First-principles data

With transition-state theory on HSE06-D3(BJ)//r²SCAN+rVV10 (no better than guessing on published processes), we obtain for the initial uptake of tricarbonyl(trimethylenemethane)ruthenium after the inhibitor trimethoxy(propyl)silane (100 Pa; a layer with a one-molecule gap in each cell wherever it stays) on amorphous Si3N4 with 4.3 NH2 and 4.3 NH per nm² versus amorphous SiO2 with 4.1 OH per nm² (precursor at 10 Pa) (remark: r2SCAN+rVV10 missed its lab check on sticking probabilities; first steps on ideal surfaces, not a film's selectivity; one patch of a glass that a learned potential made; the limits are for a further step that takes 1 s or no time; the reference surface relaxed to a lower form; the slab has a lower form; this approach missed its lab check on selectivity) a lower limit of log10 of the uptake rate on Si3N4 over that on SiO2 at 150 °C of -5.6, a lower limit of log10 of the uptake rate on Si3N4 over that on SiO2 at 250 °C of -6.3, a lower limit of log10 of the uptake rate on Si3N4 over that on SiO2 at 350 °C of -5.0, an upper limit of the common logarithm of the ratio of the uptake rate on Si3N4 to that on SiO2 at 150 °C of -2.3, an upper limit of the common logarithm of the ratio of the uptake rate on Si3N4 to that on SiO2 at 250 °C of 0.5 and an upper limit of the common logarithm of the ratio of the uptake rate on Si3N4 to that on SiO2 at 350 °C of 2.7.

Calculations on a free-standing (111) film of 5 cation layers cut from brookite (Pbca) TiO2 (indexed on a 9.2 × 5.4 × 5.1 Å cell, bare) with one-shot HSE06 on r²SCAN+rVV10 orbitals and geometries (remark: not checked against measurements; the k-mesh can miss a band edge) yield an average ionization potential of the two surfaces of 8.30 eV.

With r²SCAN+rVV10//rev-vdW-DF2, we obtain for the reaction Mo(PF3)5* → Mo(PF3)4* + PF3* on Si-terminated hexagonal MoSi2(10-11) (remark: this method puts whole depositions too far uphill) a reaction energy with each species adsorbed separately of -0.86 eV.

Calculations on V_O with added S near the a-HfO2/a-In3GaZn2O8 interface (z = 0.1 Å into amorphous HfO2, with z = 0 at interface 1) with HISS (remark: one site in one model; a lower structure may be missing; not checked against measurements) yield an energy released on binding a free S atom, with the Fermi level at the conduction-band minimum of amorphous In3GaZn2O8 of 3.27 eV.

Calculations on interstitial fluorine in amorphous gallium zinc oxide (Ga:Zn = 5:1) (site where it relaxes to a fluoride ion in charge state -1, F coordinated to two Ga atoms at 1.96 and 2.06 Å, EF at the CBM, relative to ½F2) with r2SCAN (remark: a learned potential made the glass; not checked against measurements; one site in one model) yield an E_f (q = -1) of -3.82 eV.

Calculations on ML-MoS2 with a substitutional F density of 11.5 nm⁻² on S sites (1.40 nm^2 surface supercell) with HSE06//r²SCAN+rVV10 yield a valence band maximum of the slab relative to vacuum of -5.78 eV and a conduction band edge position of the slab vs. vacuum of -3.90 eV.

Calculations on antipolar orthorhombic (Pbca) Hf0.5Zr0.5O2 doped with 6.25 cat.% Sc, charge-compensated by oxygen vacancies on 1.56% of the O sites (in-plane cell vectors of the polar phase's (111) plane scaled by 0% biaxial strain, own orientation of lowest energy, one special quasi-random Hf15Zr15Sc2O63 cell) with LDA (remark: not checked against measurements) yield an energy relative to the polar orthorhombic Pca2_1 film of -12.9 meV per formula unit.

Calculations on La_Si in an amorphous-SiO2 stack between W(110) electrodes carrying 1.8×10¹⁴ additional O per cm² (3.0 Å from the outermost electrode plane at interface 1, site bonded to 4 O, 8.8×10¹³ cm⁻²) with PBEsol (remark: one site in one model; the defect moves or rebonds away from this site; includes another atom's leaving its site; not checked against measurements) yield a formation energy at the electrode's Fermi level (against double hcp La and Si) of -3.22 eV.

Calculations on the (C_{N} + Ge_{Al}) complex in wurtzite AlN (P63mc, No. 186) (ground-state structure at each charge state q) with HSE06 (remark: not checked against measurements) yield a relaxation volume in charge state -2 with the Fermi level at the valence band maximum of 12.4 Å3, a relaxation volume in charge state -2 with the Fermi level at the conduction band minimum of -1.6 Å3, a dΔE_f/dε for (001) in-plane biaxial strain (positive in tension), q = -2, εF = 0 at the VBM of -350 meV/%, a strain derivative of the defect formation energy for uniaxial stress along [100] (tensile strain positive), charge state -2, EF at the VBM, minimum over defect orientations of -138 meV/% and a formation energy change per unit tensile strain under [100] uniaxial stress, highest value over orientations, q = -2, EF at the valence band maximum of -117 meV/%.

Calculations on a Zn atom (bonded to 4 O; 2.61 Å from the defect) at interstitial H (charge -1; as a hydroxyl; nearest metals Zn at 2.4 Å, Zn at 2.5 Å, Zn at 2.6 Å, In at 2.6 Å and Ga at 2.8 Å) in InGaZnO4 (amorphous) with r2SCAN (remark: not checked against measurements; a learned potential made the glass; it may ionize in a larger cell; metals trap two of the electrons, and in HSE06 such forms are almost never as stable as charge +1; without the cell's charged background, about 0.2 eV higher per unit of positive charge; with the core hole its sign may differ) yield a Zn 1s BE shift (initial state only) vs. mean Zn BE of the defect-free film of -0.10 eV and an initial-state contribution to the Zn 1s binding energy shift, referenced to the same atom with no defect present of 0.15 eV.

With rev-vdW-DF2, we obtain for the reaction Zn(Me-amd)(C2H5)* → Zn(Me-amd)* + C2H5* on Ir(111) (Me-amd: N,N'-dimethylacetamidinate) (remark: this method puts whole depositions too far uphill) a reaction energy with each species adsorbed separately of -0.44 eV.

Calculations on a freestanding (001)-oriented HfO2 thin film 2 cation layers thick, cut from the ferroelectric orthorhombic Pca2_1 phase (c as polar axis, F⁻ addition and O → F exchange on the (+) and (−) surfaces respectively, 1 each per 26 Å² cell, surface polarity as cut) with r²SCAN+rVV10 (remark: not checked against measurements; the film left that phase as it relaxed, and what it became depends on the search; rough, as the bare film leaves this phase) yield a ΔE per added surface charge pair vs. the bare slab (HF consumed, H2O released, ΔE < 0 is favorable) of -1.856 eV.

Calculations on the gas-phase dissociation SnH2I → SnHI + H with B2GP-PLYP-D3(BJ)//ωB97X-D3(BJ) (remark: not checked against measurements) yield a bond cleavage energy at 0 K of 1.49 eV.

With r²SCAN-D4/SMD//B3LYP-D4, we obtain for OH⁻-mediated Si–Ge bond scission in the SiGe model cluster SiH(SiH3)2-GeH3 in water (1 M etchant, 3 more waters treated explicitly, associative channel) (remark: this method missed its lab check; ωB97M-V's barriers for Ge and SiGe are far above those from measured etch rates) a Gibbs energy of activation at 25 °C taken as the largest increase from the reactants or any preceding minimum of 59.2 kJ/mol and a log10 of the Eyring rate constant per bond (s⁻¹) at 25 °C and 1 M etchant of 2.4.

With HSE06 (relaxed in HSE06), we obtain for H interstitial in amorphous In-Ga-Zn-O (In:Ga:Zn = 5:1:3) (per-site values, averaged) (remark: a learned potential made the glass; not checked against measurements; the RPA puts such levels lower in energy) a (+1/-1) transition level below the conduction band minimum (only hydride configurations counted for charge -1) of -1.18 eV.

With PBEsol, we obtain for the band of the Si-H stretch of SiH bonded to three Si (5 modes per cell) at the reacting site before the step Si-H* + MoCl5 → Si-MoCl4* + HCl on Si(100)-(2×1):H with one H bonded to each Si of every dimer (supercell cross-section 1.2 nm²) (remark: not checked against measurements; rough, from few k-points) an IIR per cell (in-plane, x + y) of 93 km/mol.

With HSE06, we obtain for B2SiV5 (I4/mcm, No. 140) (geometry optimized at the r²SCAN level) an average carrier speed at the Fermi level of 4.21 ×10⁵ m/s.

With rev-vdW-DF2, we obtain for the reaction RhCp(CO)2* → Rh(CO)2* + (Cp)* on Rh(111) precovered with 5.7 NH per nm² (cell cross-section 1.57 nm^2) (remark: this method missed its lab check on clean surfaces' barriers; the barrier may be too high, as the path starts above the reactants' lowest state; DFT didn't follow the whole path) a forward barrier Ea,fwd, referenced to the adsorbed reactant of 1.05 eV and an Ea,app (from the gas-phase reactant) of -1.40 eV.

With RPBE//rev-vdW-DF2, we obtain for CH2CCH2 adsorbed on Al/Ir-terminated IrAl(110) (remark: the same calculation in rev-vdW-DF2 missed its lab check on binding energies) a Gibbs adsorption energy within the harmonic approximation at 200 °C and 10 Pa of 0.54 eV, a Gibbs adsorption energy within the harmonic approximation at 300 °C and 10 Pa of 0.81 eV and a Gibbs adsorption energy within the harmonic approximation at 400 °C and 10 Pa of 1.08 eV.

With harmonic transition-state theory on RPBE//rev-vdW-DF2, we obtain for the reaction CH3O* → CH3* + O* on Al/Co-terminated CoAl(110) a log10(k1/s⁻¹), forward step, T = 200 °C of -1.6, a log10(k1/s⁻¹), forward step, T = 300 °C of 0.9, a log10(k1/s⁻¹), forward step, T = 400 °C of 2.8 and a common logarithm of the rate constant of the back reaction in s⁻¹ per site, at 300 °C and unit coverages of -4.6.

Calculations on the reaction Si-Si + HF → Si-F + H-Si of one molecule with one Si-Si bond in a-SiOₓ (x = 1.5, Si44O66 model) (minimum encountered when sampling such bonds) with r²SCAN+rVV10 (remark: this method missed its lab check on reaction energies; the glass is a bond-switching model) yield an energy of reaction from the separated gas molecule and glass, negative when energetically favored of -1.96 eV.

Calculations on an In atom (with a share of the trapped electrons; neighbours O at 2.11, 2.13, 2.16 and 2.65 Å; nearest metal In at 2.78 Å; 4.52 Å from the defect) at interstitial H (charge -1; as a hydroxyl; nearest metals Zn at 2.4 Å, In at 2.6 Å, In at 2.8 Å, In at 2.9 Å and In at 3.1 Å) in a-InGaZnO (In:Ga:Zn = 5:1:6) with r2SCAN (remark: such values missed their lab check, which had only other elements; a learned potential made the glass; metals trap two of the electrons, and in HSE06 such forms are almost never as stable as charge +1; includes a lasting rearrangement of the glass) yield a C_Q(¹¹⁵In) of 251 MHz and an electric-field-gradient (EFG) asymmetry η of 0.70.

Calculations on gaseous RuHCl2⁻ (anion of: dichlorohydridoruthenium) with ωB97M-V//ωB97X-D3(BJ) yield a ground-state multiplicity of 3.

With LAK, we obtain for mitrofanovite Pt3Te4 (R-3m, No. 166) (geometry optimized at the r²SCAN level) (remark: without dispersion, so weakly bound layers or chains may lie too far apart) an average carrier speed at the Fermi level of 7.39 ×10⁵ m/s.

Calculations on the gas-phase reaction MoCl(OH)4 → MoCl(OH)3 + OH with ωB97M(2)//PBE0-D3(BJ) (remark: not checked against measurements) yield a bond-breaking enthalpy at 298 K of 319.1 kJ/mol.

With r2SCAN, we obtain for oxygen trapped by the nitrogen vacancy in AlN2Ti (I41/amd, No. 141) (O with 3 Al and 3 Ti neighbors) (remark: rough, from a coarse k-mesh) an Ω_rel of 0.5 Å3.

Calculations on a supported Ni cluster of 4 atoms on α-SiO2(101) (cristobalite) with 4.9 single SiOH/nm² (most favorable adsorption geometry found, cluster unreacted with the surface) with r²SCAN+rVV10 (remark: this method missed its lab check; may include a change of the surface itself; rests on an intact structure that is metastable against reacting with the surface) yield a cluster binding energy per atom vs. separated adatoms on the surface (positive = bound) of 1.22 eV, a dissociation energy for loss of one atom as an isolated adatom of 1.97 eV, an energy per metal atom referenced to the bulk phase of the metal of 2.45 eV, an Eb = (E_slab + n E_atom − E_cluster/slab)/n of 2.40 eV and an energy cost of dividing into two surface-bound clusters with 2 and 2 atoms of 2.23 eV.

With PBE0-D3(BJ)/SMD//B3LYP-D4, we obtain for hydrolytic cleavage of the silicon–oxygen bond of the SiO2 model compound Si(OSiH3)(OH)2-OSiH3 facilitated by aqueous H3PO4 (1 M etchant, 3 more waters treated explicitly, associative channel) (remark: this method missed its lab check; in ωB97M-V/SMD it lies below a neighboring minimum, so is no barrier from that side) a ΔG‡ of TS2 (2 H transfers) measured from the separated reactants at 25 °C of 74.9 kJ/mol and a TS3 free energy vs. free reactants (H transfer with Si-O bond rupture, 25 °C) of 80.7 kJ/mol.

Calculations on the reaction [C6H6N]* + Ru(PhEt)(Et-chd) → [C6H6N]Ru(PhEt)* + Et-chd (Ru(PhEt)(Et-chd) = (1-ethyl-1,4-cyclohexadiene)(ethylbenzene)ruthenium) at a full inhibitor layer of aniline (bound by aniline → C6H6N* + ½ H2; 1.9 per nm²) on bare ruthenium(0001) (simulation cell cross-section 1.57 nm²) with r²SCAN+rVV10 (remark: not checked against measurements; a spectator ligand has slipped on or left its metal) yield a reaction energy from the separated reactants to the separated products of -0.55 eV.

Calculations on an isolated Bi atom on unsupported graphene with a tetravacancy centred on one C site, its three neighbours also missing with r²SCAN+rVV10 (remark: this method missed its lab check) yield a binding strength at the deepest site, measured from the isolated atom (positive if bound) of 1.66 eV, an energy at the top of the pass-through barrier, relative to the atom far from the sheet of 0.47 eV, an energy change on moving one Bi atom from the bulk to its most stable site of 0.89 eV, an energy change on moving one Bi atom from the bulk to the transition state for crossing the sheet of 3.01 eV, an energy at the most stable site relative to an adatom on the pristine sheet of -1.48 eV and a transition-state energy for passing through the sheet, relative to an adatom on the pristine sheet of 0.64 eV.

Calculations on an interstitial N2 molecule in amorphous In-Zn oxide (In:Zn = 2:1) (mean over sites beside voids, Fermi level at the conduction band minimum, against N2 gas) with HSE06 (relaxed in HSE06) (remark: a learned potential made the glass; not checked against measurements; without dispersion) yield an E_f (q = 0) of 1.53 eV.

With harmonic transition-state theory on r²SCAN+rVV10//rev-vdW-DF2, we obtain for the bond scission of adsorbed Mo(PF)F that gives Mo(PF)* and F* on molybdenum (110) (remark: the same calculation in rev-vdW-DF2 missed its lab check on barriers) a log10(k1/s⁻¹), forward step, T = 200 °C of 6.5, a log10(k1/s⁻¹), forward step, T = 300 °C of 7.6, a log10(k1/s⁻¹), forward step, T = 400 °C of 8.4 and a common logarithm of the rate constant of the back reaction in s⁻¹ per site, at 300 °C and unit coverages of 9.8.